GGA-PBEsol predicts that the band of the umbrella of CH3 bonded to Si (3 modes per cell) at the reacting site after the step SiMe3(NMe2) → SiMe3* + NMe2* on bare InAs(110) (1.6 nm² cell) (remark: not checked against measurements; the product may have lower forms) has an I_IR per cell (E ⊥ surface) of 9.8 km/mol. GGA-PBEsol predicts that the band of the torsion of OH bonded to Si (mixed with the Hf-C stretch of CH3 bonded to Hf; one mode per cell) at the reacting site after the step O-H* + Hf(MeCp)2Me(OMe) → O-Hf(MeCp)2Me* + MeOH on OH-terminated α-cristobalite SiO2(101) with 4.9 single Si-OH groups per nm² (simulation cell of 1.6 nm²) (remark: not checked against measurements; the product may have lower forms) has an I_IR per cell (E ⊥ surface) of 7.2 km/mol. rev-vdW-DF2 predicts that the band of the bend of CH bonded to two C and Pt (mixed with the bend of CH bonded to two C and Ir; C-C stretch of CH bonded to two C and Pt; the 2nd highest in wavenumber of 4 such; one mode per cell) at the reacting site after the step Pt(MeCp)Me3 → Pt(MeCp)Me2* + Me* on clean Ir(111) surface (simulation cell of 1.0 nm²) (remark: not checked against measurements; other bonds also changed, which the equation doesn't show; the product may have lower forms) has an I_IR per cell (E ⊥ surface) of 0.0 km/mol. r2SCAN+rVV10 gives the band of the scissor of NH2 bonded to Hf and Si (one mode per cell) at the reacting site after the step N-Hf(NH2)(NEtMe)2* + NH3 → N-Hf(NH2)2(NEtMe)* + HNEtMe (earlier: Hf(NEtMe)4 binds at N-H and loses NEtMe as HNEtMe, then NH3 replaces the grafted group's NEtMe with NH2, releasing HNEtMe) on β-Si3N4(0001) (NH2: 6.0 nm⁻², NH: 6.0 nm⁻²) (simulation cell of 1.5 nm²) (remark: not checked against measurements; the product may have lower forms) an I_IR per cell (E ⊥ surface) of 4.3 km/mol.